[DFT-PBEsol] Sc2PbZrO6 [R3, rhombohedral], neutral oxygen vacancy (VO) (site 1 of 2), 30-atom supercell, referenced to the pure elements: defect formation energy = 6.0 eV
[r2SCAN+rVV10] SnSiGe2 [P-4m2, tetragonal], neutral tin antisite on the silicon site (SnSi), 32-atom supercell, referenced to the pure elements: defect formation energy = 0.0 eV
[r2SCAN+rVV10] CoPt6Ni5 [P4/mmm, tetragonal], neutral nickel vacancy (VNi) (site 2 of 3), 48-atom supercell, referenced to the pure elements (remark: doubtful: it includes the strain energy of another functional's geometry): defect formation energy = 1.4 eV
[DFT (r2SCAN)] Sc2Se [P-3m1], neutral Sc vacancy, 27-atom cell, Se-rich: defect formation energy = 0.1 eV
[DFT (r2SCAN)] Mo3Ga3B [Imm2, orthorhombic]: cell volume per atom = 14 Å³/atom
[DFT-PBEsol] FeRh3Al2 [P4/mmm, tetragonal]: cell volume per atom = 13 Å³/atom
[hybrid DFT (HSE06)] ScTe(11-20) [P63/mmc, hexagonal], film thickness 6.1 Å: work function = 3.2 eV
[MACE-MPA-0 (machine-learned potential)] GdPt2Si2(100) [P4/nmm, tetragonal], film thickness 8.3 Å: surface formation energy = 1.3 J/m^2
[hybrid DFT (HSE06)] TiPt4Au4 [Cm, monoclinic]: electronic density of states near the Fermi level (within about 0.4 eV) = 0.259 states/eV per atom, excess enthalpy over a mechanical mixture of I4/mmm TiPt8 and I4/mmm TiAu8 = -37.11 meV per atom
[DFT (r2SCAN)] Co3NiCu3(11-20) [R3m, rhombohedral], film thickness 3.7 Å: work function = 4.4 eV
[HSEsol] Sc2ZrIr9 [P4/mmm, tetragonal]: electronic density of states near the Fermi level (within about 0.4 eV) = 0.675 states/eV per atom
[optB88-vdW] orthorhombic SrCuO2, magnesium atom occupying a copper lattice site (MgCu), 1/8 substitution: electronic density of states near the Fermi level (within about 0.4 eV) = 0.210 states/eV per atom